Formula & Symmetry & System & Theory & Remark & Result \\
\hline
CaLa$_{2}$Ag$_{6}$ & P6/mmm & - & PET-OMat-S (machine-learned potential) & - & bulk modulus K 46 GPa \\
Ti$_{2}$CrIr$_{2}$CuGa$_{2}$ & Fmm2 & - & PBEsol+DMFT & - & largest long-lived d-shell local moment in the paramagnetic state 1.496 μB; largest instantaneous d-shell magnetic moment 2.398 μB; quasi-particle mass in units of the bare band mass 1.967 \\
Zn$_{5}$S$_{2}$Se$_{2}$Te & R3m & - & r2SCAN meta-GGA & - & mean density of states in a window of roughly ±0.2 eV centred on E$_{F}$ 0.146 states/eV per atom \\
Cr2B & I4/mcm & -2% biaxial strain in the (001) plane & r2SCAN+rVV10 & - & mean density of states in a window of roughly ±0.2 eV centred on E$_{F}$ 0.710 states/eV per atom; strain energy E$_{s}$ 14.27 meV per atom; mean in-plane stress σ$_{∥}$ (positive = tensile) -12.77 GPa \\
Mg$_{2}$AgF$_{5}$ & Cmcm & -1% (001) biaxial strain & HSE06 hybrid DFT & - & calculated E$_{g}$ (direct) 4.333 eV; strain energy E$_{s}$ 1.034 meV per atom; mean in-plane stress σ$_{∥}$ (positive = tensile) -1.323 GPa \\
Tl$_{6}$AlGaPtO$_{8}$ & F-43m & - & LAK & - & calculated E$_{g}$ (direct) 1.188 eV \\
Hf3W & Immm & - & TPSS & doubtful: it includes the strain energy of another functional's geometry & ΔH$_{f}$ 0.1 eV per atom \\
Y$_{2}$Cr$_{2}$B$_{3}$ & C2/m & - & PET-OMat-S (machine-learned potential) & without LO-TO splitting & top zone-centre optical mode 741 1/cm \\
TiVCSi & P-3m1 & -2.4% strain applied along the [0001] axis & HSE06 hybrid DFT & - & calculated E$_{gap}$ 0.0 eV \\
Bi3SbSe3 & P21/m & - & r2SCAN meta-GGA & - & calculated E$_{gap}$ 0.7 eV \\
SrLa2Ni3Ag3 & P-62m & - & WC & doubtful: it includes the strain energy of another functional's geometry & ΔH$_{f}$ -0.1 eV per atom \\
TiRhCuSn & F-43m & - & PET-MAD-S 1.6 (machine-learned potential) & - & V/N 15 Å³/atom \\